Computed values

* tetragonal Ir2CoAl4 (P4/mmm), on the lattice of Cu2CoAl4: MACE-MPA-0 (machine-learned potential) bulk modulus 232 GPa
* Heusler Co2FeGe (Fm-3m): PET-OMat-S (machine-learned potential) bulk modulus 168 GPa
* hexagonal Hf2Sn (P63/mmc): SevenNet-0 (machine-learned potential) bulk modulus 111 GPa
* trigonal La6ZrNbBi10 (P-31m): PET-OMAD-S (machine-learned potential) bulk modulus 54 GPa
* trigonal LaGa2Si2 (P-3m1): BEEF-vdW bulk modulus 66 GPa
* trigonal Fe2Al2Si (P-3m1): HSE06 bulk modulus 180 GPa
* PtCo3Al (Imm2): PBEsol bulk modulus 213 GPa
* Zr3NbIn2C2 (P3m1): PBEsol bulk modulus 134 GPa
* La2Fe17 (R-3m): MACE-MPA-0 (machine-learned potential) bulk modulus 116 GPa
* trigonal In2SnSTe2 (P3m1): PBEsol bulk modulus 46 GPa
* cubic Ti7Ni (Im-3m): PBEsol bulk modulus 123 GPa
* Ca3ScPt4 (P4/mmm): SevenNet-0 (machine-learned potential) bulk modulus 72 GPa
* orthorhombic B4P3As (Amm2), on the lattice of B4P3Sb: GFN1-xTB (tight binding) bulk modulus 118 GPa
* La3CuSnS7 (P63): HSE06 bulk modulus 58 GPa
* orthorhombic Zr2NiAu (Pmc21): MACE-MPA-0 (machine-learned potential) bulk modulus 118 GPa
* orthorhombic Co5Pt6 (Immm): r²SCAN bulk modulus 199 GPa
* tetragonal Pd2Ge (I4/mmm): r²SCAN bulk modulus 153 GPa
* tetragonal sulphur (I4/mmm): HSE06+D3(BJ) bulk modulus 26 GPa; vs experiment: S (amorphous, glassy): bulk modulus 7.9 GPa (273 K)
* rhombohedral Sc2AlCo3 (R-3m): HSE06 (remark: doubtful: it relaxed to a cell whose proportions differ from the given one's by over 8%) bulk modulus 142 GPa
* Ta5Ti3 (Im-3m): PET-OMat-S (machine-learned potential) bulk modulus 148 GPa
* tetragonal Ti5Co4Al (P4/mmm): PET-OMat-S (machine-learned potential) bulk modulus 142 GPa
* Ga6N4PAs (P3m1): PBEsol bulk modulus 124 GPa
* cubic Hg3SnS4 (Pm-3m): LDA bulk modulus 97 GPa
* orthorhombic ordered Ga0.5Al0.5As0.5Sb0.5 (Pmc21): PET-OMat-S (machine-learned potential) bulk modulus 53 GPa